Task: estimate the r²SCAN result for Ti8C5 (R-3m).
Answer: N(EF) 0.34 per eV per atom

Q: What does r²SCAN give for Cu2MnCr3Se8 (R-3m)?
A: The N(EF) is 0.30 per eV per atom.

Q: What does r²SCAN give for RhZnSn (P4/nmm)?
A: The N(EF) is 0.40 per eV per atom.

Q: What does r²SCAN+rVV10 give for Bi3TeSe6 (P21/m)?
A: The N(EF) is 0.050 per eV per atom.

Q: What does r²SCAN give for Ba3Sr7In4 (C2/m)?
A: The N(EF) is 0.67 per eV per atom.

Task: estimate the r²SCAN+rVV10 result for BaRhAuBi2 (P21/m).
Answer: N(EF) 0.43 per eV per atom

Q: What does r²SCAN+rVV10 give for La3BiN (P63/mmc)?
A: The N(EF) is 0.64 per eV per atom.

Task: estimate the r²SCAN+rVV10 result for CaMgBi2 (P4/nmm).
Answer: N(EF) 0.24 per eV per atom